compound	space group	system	method	result
Sn2AlNb5	C2/c, monoclinic	Hf incorporated on the Nb sublattice (Hf_Nb) (15-fold site), 1 out of 20	HSE06	substitution energy -0.23 eV
GaIn7Se5S3	Pm, monoclinic	two-dimensional (2D) nanosheet, 1-layer-thick film	r²SCAN+D3(BJ)	mean nearest-neighbor separation 2.542 Å; distance between the outermost atomic planes 5.462 Å; unit cell dimension a 3.923 Å; b-axis lattice constant 13.60 Å
Be2LiNaP2	P-3m1, trigonal	(11-20) slab, film 3.6 angstroms in thickness	MS1	electron affinity (EA) 1.99 eV
GaCo3Mn2	P-3m1, trigonal	Ge incorporated on the Ga sublattice (Ge_Ga), 1 out of 6	PBEsol	density of states within about 0.4 eV of the Fermi energy 0.668 states/eV per atom; spin polarization near E_F 73.29 %; net spin magnetization integrated over the cell 49.01 Bohr magnetons; largest on-site spin moment 2.681 Bohr magnetons